| formula | case | functional | result |
|---|---|---|---|
| HCl-exposed hydroxylated m-HfO$_2$(001) (starting surface 7.6 bridging OH/nm², HCl uptake 0.9 per nm²) | 1.05 nm² surface cell | r2SCAN+rVV10 | mean Bader charge (added H bonded to 1 O) 0.61 e; mean H-O bond length (added H bonded to 1 O) 0.971 Å |
| initially unpassivated, dimerized silicon (100) in the buckled p(2×2) structure, after taking up 0.8 HF per nm² by adsorption | 1.18 nm² surface cell | r2SCAN+rVV10 | mean Bader charge (added H bonded to 1 Si) -0.66 e; mean H-Si bond length (added H bonded to 1 Si) 1.492 Å |
| originally bare (0001) face of alpha-Al$_2$O$_3$ after uptake of 5.1 HBr molecules per square nanometer | 1.37 nm² surface cell | r2SCAN+rVV10 | mean Bader charge (added Br bonded to 1 Al) -0.79 e; mean Br-Al bond length (added Br bonded to 1 Al) 2.248 Å |